Relaxed structures from a DFT study of these cases:
- C on O's site with added H near the interface of amorphous HfO2 on amorphous InGa3Zn2O8
- C on O's site near the interface of amorphous HfO2 on amorphous InGa3Zn2O8

They can include metastable forms and reference structures, such as a clean host or a free molecule. Learned potentials proposed many of the starting structures, and made any amorphous part.

A periodic cell (CGa30HHf40In10O159Zn20, charge +1), relaxed in r2SCAN:
261
Lattice="11 0 0 0 11 0 0 0 25.96" pbc="T T T"
O 6.306 8.358 0.01
Ga 0.853 4.815 0.21
O 0.613 1.293 0.347
Ga 1.817 9.308 0.548
O 4.504 5.714 0.728
O 4.287 10.961 0.657
O 0.605 7.948 0.772
O 3.466 8.437 0.914
Zn 4.756 1.866 0.985
O 10.255 5.792 0.953
In 9.697 2.421 1.071
O 7.675 9.939 1.347
Zn 7.26 0.835 1.732
O 1.827 5.474 1.694
O 7.183 5.853 1.693
Zn 7.087 7.95 1.798
In 9.77 9.815 1.836
O 1.015 10.322 1.914
Ga 1.386 1.271 2.097
O 6.208 2.598 2.142
Zn 5.722 4.555 2.085
Ga 4.508 9.753 2.097
O 3.142 2.002 2.162
Ga 0.503 6.748 2.275
O 9.07 7.773 2.309
O 0.571 3.011 2.355
O 9.329 0.852 2.464
Ga 8.893 5.575 2.519
In 3.464 6.751 2.462
O 8.878 3.693 2.555
Zn 2.634 3.815 2.685
O 5.24 8.059 2.859
O 5.763 0.042 3.002
O 1.698 7.836 3.162
O 4.244 4.881 3.361
O 3.332 10.155 3.46
Zn 7.541 2.837 3.636
O 10.581 5.772 3.564
Zn 4.048 0.999 3.694
Ga 1.496 9.65 3.717
Ga 0.169 4.044 3.869
O 1.174 0.748 4.031
O 10.309 9.634 3.989
O 8.148 6.055 4.25
In 10.091 0.796 4.49
In 9.072 7.932 4.474
Ga 6.751 10.643 4.484
O 1.901 4.245 4.551
Ga 5.473 7.861 4.709
O 7.121 8.878 4.686
O 8.029 0.975 4.93
O 3.498 6.885 4.855
O 10.246 2.96 5.034
O 6.595 3.556 5.098
Ga 3.471 5.03 5.137
O 3.704 1.973 5.257
Ga 7.231 5.181 5.541
O 1.641 9.324 5.579
O 5.93 6.442 5.749
O 5.901 0.241 6.003
In 1.918 1.239 5.984
Ga 2.787 8.03 6.089
Zn 5.079 2.888 6.192
O 4.592 8.697 6.318
O 9.754 7.882 6.443
O 10.847 0.31 6.518
Zn 0.033 9.297 6.654
Ga 7.499 1.111 6.771
Ga 10.449 3.389 6.805
O 4.07 4.535 6.815
Ga 4.762 10.375 7.122
O 8.037 5.153 7.219
O 1.061 2.629 7.307
O 10.588 5.129 7.34
O 3.052 0.025 7.372
Zn 5.691 7.263 7.425
O 6.357 2.318 7.586
O 9.107 2.286 7.564
Ga 9.167 6.594 7.612
O 2.047 7.441 7.673
O 8.351 10.741 7.789
Ga 9.991 0.6 8.176
Zn 1.046 5.836 8.202
O 7.454 7.599 8.282
O 5.81 10.3 8.617
In 7.735 3.63 8.692
Ga 4.257 4.726 8.727
O 0.376 9.834 8.652
Ga 7.48 9.392 8.831
O 4.562 6.747 8.892
Ga 2.194 10.375 8.87
Zn 1.847 2.674 8.974
O 3.827 2.927 9.107
Zn 5.515 1.634 9.195
O 10.188 6.944 9.23
O 6.058 4.726 9.395
Ga 2.854 7.441 9.411
O 2.447 5.503 9.566
O 3.446 9.216 9.556
O 1.975 0.812 9.944
O 9.982 0.996 10.002
Ga 10.715 8.712 10.033
O 7.168 2.217 10.191
In 6.331 6.646 10.191
O 8.917 9.349 10.185
O 9.068 4.081 10.366
O 6.446 8.797 10.516
Ga 9.749 5.768 10.611
O 1.358 7.876 10.585
Ga 4.883 9.902 10.611
O 4.809 0.709 10.665
O 1.383 3.19 10.778
Ga 8.362 1.061 10.921
Zn 0.554 0.42 11.121
In 3.39 2.106 11.16
O 8.193 6.487 11.274
Ga 2.083 4.911 11.412
O 0.168 5.322 11.634
O 3.766 4.114 11.692
Ga 7.847 9.221 11.724
Zn 7.624 3.623 11.804
O 0.067 9.632 11.826
In 10.604 3.076 12.015
O 5.304 6.556 11.984
O 7.406 10.956 12.111
H 8.092 6.936 12.17
O 8.785 2.021 12.441
O 4.555 9.368 12.352
Ga 1.196 8.112 12.473
Ga 5.134 4.874 12.654
O 2.176 6.389 12.787
O 0.353 1.215 12.895
O 3.18 1.166 12.978
Zn 5.729 8.048 13.167
O 7.749 8.122 13.155
O 10.655 7.434 13.339
O 1.364 3.724 13.38
C 6.534 3.705 13.445
Zn 10.34 10.523 13.411
O 9.748 4.239 13.628
Zn 3.514 10.312 13.561
Hf 0.303 5.533 13.797
Hf 7.334 1.167 13.979
O 2.179 8.689 14.018
Hf 1.852 1.984 14.179
O 4.263 5.249 14.349
O 8.774 10.871 14.527
Hf 3.199 6.914 14.645
Zn 9.163 7.712 14.555
O 7.047 4.495 14.665
O 4.989 7.848 14.936
O 5.574 1.73 15.018
O 0.151 10.401 15.158
O 8.526 2.207 15.299
Hf 5.073 3.656 15.265
O 1.65 5.732 15.31
O 6.104 10.377 15.277
O 2.956 10.931 15.357
Hf 8.888 4.199 15.495
O 10.044 5.959 15.49
O 3.104 2.943 15.564
O 0.64 1.851 15.83
Hf 9.889 0.81 16.051
O 8.071 7.922 16.105
Hf 1.551 9.434 16.125
Hf 4.706 0.411 16.343
Hf 6.206 8.684 16.395
O 2.693 7.68 16.569
O 10.946 8.089 16.777
O 10.912 4.04 16.916
Hf 0.59 6.156 16.994
Hf 1.782 2.969 17.215
O 5.511 4.017 17.178
O 8.292 4.5 17.388
O 4.699 9.664 17.5
O 5.459 7.126 17.623
O 9.868 10.431 17.559
O 5.968 1.125 17.756
O 9.473 1.894 17.839
Hf 9.095 8.514 17.828
O 3.45 1.818 17.914
O 2.064 10.168 17.859
O 2.095 4.838 17.991
O 7.313 9.574 18.045
Hf 6.744 5.61 18.127
Hf 3.615 8.03 18.423
O 0.962 1.785 18.679
Hf 9.957 3.7 18.764
O 10.661 5.782 18.811
O 8.142 6.914 18.77
Hf 5.218 2.76 18.877
O 1.637 7.54 19.019
Hf 10.109 0.535 19.238
Hf 2.636 0.481 19.361
Hf 6.537 10.993 19.393
O 5.993 4.684 19.639
O 10.099 8.399 19.598
O 3.788 6.388 19.677
O 6.919 2.097 19.86
Hf 1.736 5.642 19.903
O 4.627 0.907 20.036
O 8.642 4.558 20.015
O 3.362 9.415 20.021
O 0.751 10.75 20.182
O 8.441 10.826 20.195
O 0.596 3.958 20.254
Hf 9.435 6.456 20.43
O 9.762 2.176 20.462
O 4.093 3.392 20.463
Hf 0.892 8.755 20.556
O 6.192 9.752 21.019
O 2.305 1.609 21.155
Hf 7.64 3.282 21.333
Hf 4.662 5.268 21.266
O 0.368 6.757 21.271
O 8.099 7.653 21.379
Hf 0.508 2.364 21.505
O 2.586 5.531 21.746
Hf 4.369 9.02 21.858
Hf 8.165 9.599 21.879
Hf 4.169 1.982 22.038
O 5.291 7.154 22.005
O 10.305 9.446 21.985
O 6.584 4.856 22.077
O 2.291 8.395 22.109
O 9.088 5.511 22.336
O 6.199 2.135 22.5
O 4.173 10.929 22.516
O 4.19 3.95 22.938
Hf 7.228 6.625 22.937
O 8.668 2.78 23.001
O 0.45 3.496 23.117
Hf 1.618 6.728 23.09
O 0.407 0.94 23.212
O 7.262 8.658 23.543
O 8.706 10.736 23.538
Hf 10.707 10.147 23.794
Hf 9.608 4.386 23.924
O 3.152 1.679 24.035
O 0.318 8.168 23.972
O 4.286 8.893 24.006
Hf 7.079 2.162 24.41
O 3.11 6.345 24.391
O 0.308 5.761 24.521
O 5.804 5.948 24.481
Hf 1.245 2.171 24.643
O 8.554 6.395 24.639
Hf 3.91 10.826 24.559
O 6.053 0.269 24.655
Hf 4.123 4.465 24.833
O 1.897 10.239 24.935
O 8.027 3.847 25.154
Hf 7.499 9.954 25.18
O 5.401 2.972 25.404
Hf 10.19 7.331 25.41
Hf 4.648 7.44 25.361
O 10.668 3.464 25.521
O 2.316 3.8 25.487
O 9.617 9.375 25.551
Zn 7.198 5.441 25.806
O 8.173 1.203 25.886

A periodic cell (CGa30HHf40In10O159Zn20, charge +2, net moment 1 μB), relaxed in r2SCAN:
261
Lattice="11 0 0 0 11 0 0 0 25.96" pbc="T T T"
O 6.288 8.387 0.008
Ga 0.852 4.848 0.205
O 0.614 1.325 0.365
Ga 1.806 9.345 0.544
O 4.508 5.731 0.732
O 4.268 10.975 0.665
O 0.533 8.039 0.83
O 3.441 8.444 0.922
Zn 4.757 1.878 0.978
O 10.261 5.825 0.962
In 9.725 2.425 1.084
O 7.683 9.955 1.333
Zn 7.271 0.843 1.724
O 1.819 5.499 1.698
O 7.167 5.848 1.705
Zn 7.068 7.955 1.784
In 9.776 9.803 1.825
O 1.028 10.355 1.928
Ga 1.391 1.28 2.112
O 6.202 2.597 2.147
Zn 5.7 4.557 2.068
Ga 4.486 9.75 2.096
O 3.145 2.01 2.171
Ga 0.494 6.765 2.287
O 9.023 7.77 2.327
O 0.581 3.02 2.377
O 9.333 0.845 2.466
Ga 8.881 5.588 2.518
In 3.457 6.745 2.463
O 8.887 3.704 2.551
Zn 2.611 3.822 2.694
O 5.221 8.045 2.871
O 5.758 0.026 2.984
O 1.694 7.837 3.192
O 4.234 4.861 3.377
O 3.332 10.147 3.485
Zn 7.538 2.857 3.615
O 10.566 5.784 3.574
Zn 4.057 0.998 3.678
Ga 1.491 9.653 3.719
Ga 0.144 4.049 3.881
O 10.306 9.614 3.994
O 1.156 0.73 4.055
O 8.135 6.026 4.282
In 10.069 0.769 4.49
In 9.058 7.912 4.474
Ga 6.727 10.588 4.458
O 1.878 4.243 4.574
Ga 5.465 7.807 4.715
O 7.095 8.829 4.706
O 8.004 0.908 4.929
O 3.473 6.852 4.869
O 10.212 2.92 5.006
O 6.628 3.498 5.136
Ga 3.46 4.996 5.156
O 3.693 1.932 5.263
Ga 7.212 5.149 5.559
O 1.631 9.348 5.607
O 5.868 6.368 5.756
O 5.859 0.162 5.987
In 1.92 1.163 5.982
Ga 2.749 8.013 6.066
Zn 5.074 2.843 6.167
O 9.727 7.869 6.449
O 4.563 8.629 6.364
O 10.79 0.292 6.571
Zn 10.987 9.302 6.645
Ga 7.435 1.044 6.735
Ga 10.453 3.313 6.772
O 4.059 4.468 6.854
Ga 4.744 10.311 7.13
O 10.533 5.087 7.184
O 1.093 2.612 7.255
O 7.952 5.139 7.28
O 3.056 0.001 7.434
Zn 5.561 7.164 7.442
O 6.304 2.234 7.588
O 9.09 2.262 7.569
Ga 9.161 6.534 7.569
O 2.057 7.382 7.663
O 8.277 10.696 7.78
Zn 0.993 5.795 8.036
Ga 9.88 0.575 8.208
O 7.354 7.569 8.235
In 7.704 3.532 8.653
O 0.4 9.77 8.662
O 5.765 10.289 8.665
Ga 4.204 4.564 8.758
Ga 7.449 9.337 8.838
Zn 1.816 2.425 8.944
Ga 2.197 10.263 8.891
O 4.525 6.597 9.017
O 10.247 6.847 9.148
Zn 5.469 1.407 9.179
O 3.781 2.745 9.191
O 2.325 5.335 9.445
Ga 2.8 7.325 9.411
O 6.012 4.569 9.48
O 3.447 9.099 9.572
O 1.99 0.673 10.022
O 9.803 0.939 10.05
Ga 10.73 8.617 9.982
O 7.09 2.07 10.132
In 6.445 6.539 10.09
O 8.951 9.252 10.095
O 8.904 4.122 10.408
O 0.88 2.956 10.575
Ga 9.638 5.814 10.608
O 1.35 7.769 10.619
O 6.419 8.677 10.556
Ga 4.864 9.743 10.674
O 4.921 0.564 10.855
Ga 8.2 0.913 11.03
Zn 0.425 0.458 11.095
Ga 1.677 4.517 11.054
O 8.234 6.803 11.143
In 3.389 1.855 11.218
Zn 7.002 3.502 11.541
O 3.446 3.981 11.548
O 0.096 5.328 11.634
Ga 8.023 8.73 11.668
O 0.101 9.598 11.852
In 10.12 3.097 11.975
O 5.566 6.068 12.148
O 7.726 10.613 12.229
O 4.44 9.12 12.382
O 8.16 2.131 12.511
Ga 1.19 8.098 12.497
C 6.467 5.065 12.607
Ga 3.905 5.301 12.648
O 10.913 1.306 12.788
O 2.821 0.883 12.947
O 2.439 6.433 12.856
O 1.36 3.694 13.245
H 7.264 5.547 13.173
Zn 5.84 8.209 13.316
O 10.712 7.335 13.36
O 7.718 8.151 13.375
Zn 10.364 10.426 13.449
Zn 3.484 10.162 13.654
O 9.733 4.198 13.751
Hf 0.326 5.453 13.821
Hf 7.412 0.809 14.102
Hf 1.52 1.905 14.08
O 2.082 8.652 14.125
O 4.275 5.264 14.447
O 5.709 2.116 14.621
Zn 9.015 7.405 14.606
O 8.944 10.683 14.74
Hf 3.204 7.06 14.864
O 4.98 7.987 15.01
O 0.588 10.91 15.017
Hf 5.705 4.054 15.135
O 6.101 10.646 15.241
O 8.444 2.134 15.327
O 1.684 5.699 15.35
O 2.981 2.429 15.475
O 7.355 5.023 15.511
O 10.098 5.924 15.549
O 3.318 10.569 15.554
O 0.303 2.327 15.678
Hf 9.175 4.055 15.799
Hf 9.952 0.885 16.099
Hf 4.57 1.031 16.091
O 7.964 7.887 16.19
Hf 1.488 9.545 16.233
Hf 6.206 8.914 16.509
O 2.668 7.76 16.673
O 10.969 8.102 16.668
O 5.357 3.994 17.025
Hf 1.813 3.038 17.137
O 10.956 4.16 17.076
Hf 0.674 6.206 17.075
O 5.485 7.219 17.548
O 10.297 10.404 17.457
O 5.917 1.238 17.584
O 8.442 4.317 17.673
Hf 6.883 5.693 17.84
Hf 9.174 8.538 17.757
O 9.494 1.845 17.865
O 3.488 1.934 17.88
O 7.58 9.815 17.863
O 2.2 10.149 17.92
O 2.181 4.875 17.999
O 5.01 9.724 18.01
O 1.029 1.813 18.506
Hf 3.678 8.137 18.503
O 8.241 6.909 18.701
Hf 5.267 2.866 18.819
Hf 10.046 3.675 18.914
O 10.739 5.816 18.9
O 1.652 7.575 19.025
Hf 10.075 0.437 19.246
Hf 6.42 10.989 19.243
Hf 2.674 0.564 19.337
O 6.071 4.809 19.398
O 10.138 8.505 19.552
O 3.833 6.492 19.685
O 6.92 2.125 19.78
Hf 1.77 5.669 19.932
O 4.632 0.979 19.983
O 3.255 9.473 20.126
O 8.374 10.839 20.134
O 8.828 4.558 20.239
O 0.779 10.84 20.178
O 0.712 3.935 20.301
O 9.865 2.107 20.439
O 4.199 3.474 20.442
Hf 9.466 6.528 20.47
Hf 0.966 8.823 20.564
O 6.15 9.796 20.947
O 2.356 1.671 21.128
Hf 4.729 5.354 21.204
Hf 7.607 3.279 21.299
O 0.404 6.82 21.277
O 8.063 7.718 21.324
Hf 0.542 2.328 21.547
O 2.647 5.609 21.749
Hf 8.114 9.659 21.829
Hf 4.375 9.078 21.89
O 10.289 9.504 21.948
Hf 4.2 2.047 22.029
O 6.632 4.923 21.974
O 5.299 7.209 22.019
O 2.287 8.454 22.173
O 6.222 2.159 22.496
O 9.135 5.724 22.453
O 4.213 10.996 22.526
O 8.703 2.836 22.933
O 4.236 4 22.912
Hf 7.239 6.696 22.95
O 0.466 3.513 23.131
Hf 1.623 6.774 23.099
O 0.43 0.956 23.224
O 7.212 8.72 23.502
O 8.678 10.78 23.51
Hf 10.675 10.171 23.77
Hf 9.636 4.41 23.892
O 3.16 1.738 24.027
O 0.309 8.208 23.974
O 4.282 8.942 24.025
Hf 7.098 2.198 24.409
O 3.1 6.371 24.411
O 0.306 5.799 24.529
O 5.792 5.973 24.463
Hf 3.91 10.878 24.566
O 6.057 0.317 24.686
Hf 1.255 2.202 24.667
O 8.486 6.54 24.723
Hf 4.133 4.487 24.81
O 1.904 10.287 24.944
O 8.018 3.919 25.072
Hf 7.49 9.972 25.166
O 5.415 3.001 25.405
Hf 10.181 7.361 25.411
Hf 4.633 7.463 25.359
O 10.66 3.499 25.527
O 2.319 3.833 25.489
O 9.598 9.417 25.525
Zn 7.187 5.48 25.807
O 8.193 1.266 25.888

A periodic cell (CGa30HHf40In10O159Zn20, charge +2, net moment 1 μB), relaxed in r2SCAN:
261
Lattice="11 0 0 0 11 0 0 0 25.96" pbc="T T T"
Ga 0.885 4.827 0.216
O 0.63 1.299 0.37
Ga 1.829 9.336 0.556
O 4.292 10.974 0.649
O 4.523 5.721 0.718
O 0.621 7.97 0.77
O 10.279 5.81 0.945
O 3.478 8.45 0.904
Zn 4.767 1.873 1.008
In 9.721 2.44 1.094
O 7.692 9.947 1.333
Zn 7.278 0.843 1.738
O 1.841 5.488 1.701
O 7.186 5.868 1.711
Zn 7.092 7.964 1.8
In 9.778 9.825 1.845
O 1.015 10.335 1.929
Ga 1.387 1.281 2.128
O 6.223 2.614 2.141
Zn 5.724 4.569 2.101
Ga 4.506 9.769 2.098
O 3.146 2.008 2.174
Ga 0.504 6.761 2.276
O 9.07 7.78 2.325
O 0.573 3.023 2.365
O 9.32 0.866 2.473
Ga 8.892 5.598 2.545
In 3.461 6.768 2.461
O 8.883 3.715 2.563
Zn 2.636 3.821 2.7
O 5.232 8.071 2.855
O 5.758 0.054 2.99
O 1.693 7.857 3.16
O 4.237 4.903 3.368
O 3.328 10.159 3.465
Zn 7.548 2.851 3.644
O 10.582 5.783 3.563
Zn 4.029 0.996 3.715
Ga 1.489 9.666 3.733
Ga 0.156 4.054 3.877
O 10.286 9.655 4
O 1.157 0.761 4.056
O 8.154 6.064 4.288
In 10.063 0.803 4.509
In 9.049 7.957 4.49
Ga 6.727 10.657 4.487
O 1.89 4.239 4.559
Ga 5.442 7.885 4.71
O 7.09 8.892 4.691
O 7.992 0.996 4.936
O 3.455 6.904 4.865
O 10.23 2.959 5.032
O 6.594 3.565 5.108
Ga 3.445 5.054 5.141
O 3.67 1.989 5.257
Ga 7.199 5.201 5.56
O 1.603 9.346 5.593
O 5.871 6.442 5.727
O 5.848 0.254 5.991
In 1.869 1.323 6.007
Ga 2.736 8.042 6.097
Zn 5.053 2.91 6.16
O 4.543 8.719 6.328
O 9.7 7.938 6.464
O 10.788 0.357 6.558
Zn 10.988 9.35 6.663
Ga 7.423 1.154 6.768
Ga 10.383 3.422 6.8
O 4.029 4.529 6.817
Ga 4.693 10.407 7.11
O 10.509 5.185 7.221
O 0.999 2.69 7.343
O 7.928 5.194 7.276
O 2.999 0.092 7.394
Zn 5.615 7.266 7.407
O 6.264 2.337 7.6
O 9.034 2.332 7.57
Ga 9.094 6.623 7.596
O 1.987 7.466 7.68
O 8.263 10.79 7.795
Ga 9.888 0.651 8.205
Zn 0.912 5.903 8.179
O 7.356 7.663 8.243
O 5.708 10.408 8.642
In 7.653 3.623 8.722
Ga 4.181 4.713 8.707
O 0.337 9.869 8.665
Ga 7.404 9.443 8.843
O 4.483 6.718 8.874
Ga 2.137 10.417 8.878
Zn 1.698 2.711 9.053
Zn 5.373 1.572 9.178
O 3.705 2.946 9.201
O 10.177 6.915 9.19
O 5.96 4.691 9.447
Ga 2.799 7.448 9.407
O 2.322 5.497 9.546
O 3.378 9.235 9.548
O 1.871 0.831 9.988
O 9.854 1.075 10.05
Ga 10.673 8.685 9.973
O 7.07 2.082 10.141
In 6.302 6.661 10.147
O 8.903 9.348 10.107
O 8.942 4.156 10.356
O 6.385 8.861 10.505
Ga 9.53 5.872 10.636
O 1.299 7.829 10.598
Ga 4.811 9.926 10.611
O 4.756 0.748 10.802
O 1.095 3.201 10.835
Ga 8.256 0.998 11.011
Zn 0.413 0.415 11.131
In 3.24 2.079 11.219
O 8.135 6.87 11.193
Ga 1.815 4.935 11.302
Zn 6.714 3.28 11.738
O 10.926 5.338 11.731
Ga 7.922 8.815 11.66
O 0.01 9.587 11.821
In 10.181 3.153 11.917
O 3.344 4.049 11.917
O 5.113 6.533 11.864
O 7.81 10.719 12.25
O 4.415 9.347 12.32
Ga 4.979 4.783 12.386
O 8.194 2.209 12.531
Ga 1.078 8.085 12.481
O 10.824 1.229 12.805
O 1.996 6.322 12.818
O 2.726 1.037 12.941
H 7.371 5.59 13.064
Zn 5.597 8.012 13.077
O 7.481 8.333 13.367
Zn 10.149 10.261 13.414
O 10.529 7.49 13.469
Zn 3.404 10.288 13.533
O 0.545 3.551 13.719
O 9.127 4.611 13.682
C 7.927 5.236 13.931
Hf 0.209 5.58 13.86
O 2.119 8.617 14.018
Hf 7.444 0.812 14.095
Hf 1.334 1.727 14.138
O 4.414 5.251 14.216
Zn 8.773 7.385 14.433
Hf 3.184 6.885 14.59
O 5.721 1.888 14.794
O 8.832 10.575 14.822
O 4.922 7.888 14.919
O 0.409 10.692 14.924
O 7.284 4.696 14.983
O 6.164 10.469 15.217
O 8.655 2.072 15.265
Hf 4.932 3.661 15.266
O 1.683 5.676 15.3
O 3.079 10.795 15.39
O 3.086 2.87 15.46
O 10.132 5.816 15.632
Hf 9.202 3.963 15.874
O 0.639 1.838 16.025
Hf 9.944 0.712 16.146
Hf 1.556 9.426 16.09
O 7.98 7.677 16.2
Hf 4.758 0.5 16.281
Hf 6.22 8.694 16.317
O 2.683 7.663 16.529
O 10.978 8.082 16.705
O 10.989 3.991 17.037
Hf 0.71 6.184 17.04
O 5.417 4.045 17.113
Hf 1.893 2.95 17.219
O 8.31 4.349 17.523
O 4.807 9.77 17.472
O 5.456 7.211 17.593
O 10.079 10.336 17.581
O 6.08 1.191 17.668
O 3.548 1.783 17.84
Hf 9.122 8.439 17.787
O 2.157 10.075 17.839
O 9.549 1.85 17.884
O 7.428 9.603 17.926
O 2.188 4.829 17.997
Hf 6.771 5.668 17.984
Hf 3.632 8.094 18.394
O 1.085 1.778 18.702
O 10.737 5.738 18.842
O 8.184 6.844 18.777
Hf 5.312 2.779 18.856
Hf 10.129 3.633 18.938
O 1.658 7.523 18.976
Hf 2.724 0.457 19.337
Hf 10.183 0.465 19.28
Hf 6.583 10.991 19.312
O 6.064 4.751 19.52
O 10.123 8.362 19.567
O 3.827 6.442 19.659
O 6.985 2.098 19.847
Hf 1.809 5.644 19.913
O 4.709 0.909 19.96
O 3.436 9.427 20.002
O 8.793 4.49 20.125
O 8.476 10.808 20.145
O 0.846 10.717 20.17
O 0.729 3.922 20.307
O 4.2 3.398 20.444
O 9.906 2.098 20.509
Hf 9.473 6.438 20.457
Hf 0.912 8.728 20.554
O 6.234 9.753 20.947
O 2.413 1.569 21.14
Hf 4.728 5.3 21.227
O 0.417 6.739 21.268
Hf 7.669 3.262 21.365
O 8.132 7.654 21.366
Hf 0.625 2.306 21.563
O 2.663 5.549 21.742
Hf 4.424 9.027 21.852
O 10.339 9.455 21.946
Hf 8.18 9.598 21.855
O 6.635 4.869 22.021
O 5.336 7.16 21.995
Hf 4.238 1.997 22.051
O 2.335 8.394 22.075
O 9.133 5.566 22.389
O 6.257 2.125 22.51
O 4.259 10.938 22.507
O 4.253 3.96 22.92
O 8.719 2.787 23.009
Hf 7.266 6.637 22.953
O 0.51 3.479 23.14
Hf 1.665 6.733 23.092
O 0.469 0.927 23.219
O 7.263 8.674 23.509
O 8.739 10.728 23.512
Hf 10.734 10.139 23.782
Hf 9.655 4.386 23.937
O 0.357 8.173 23.949
O 3.192 1.686 24.015
O 4.303 8.893 23.996
Hf 7.112 2.172 24.441
O 3.143 6.345 24.387
O 0.346 5.766 24.515
O 5.835 5.949 24.471
Hf 3.943 10.828 24.555
O 6.085 0.274 24.667
Hf 1.289 2.168 24.682
O 8.564 6.438 24.669
Hf 4.163 4.468 24.826
O 1.92 10.26 24.937
O 8.057 3.873 25.148
Hf 7.529 9.954 25.171
O 5.429 2.973 25.408
Hf 10.226 7.338 25.404
Hf 4.67 7.445 25.367
O 10.703 3.47 25.535
O 2.353 3.803 25.492
O 9.645 9.382 25.533
Zn 7.226 5.461 25.823
O 8.211 1.216 25.887
O 6.334 8.36 25.953
